1. Al3Pd3ZrY2 [Amm2]: r2SCAN meta-GGA N(E_F) 0.63 per eV per atom
2. Na2InAlTe4 [I-4]: r²SCAN+rVV10 m*_DOS (electrons) 0.29 mₑ, effective density of states for electrons at T = 300 K 3.9e+18 per cm³, energy separation between the two lowest conduction bands 0.72 eV, effective mass of a hole (m*_h) 0.67 mₑ, valence band DOS mass 0.67 mₑ, valence band effective density of states N_v at 300 K 1.4e+19 per cm³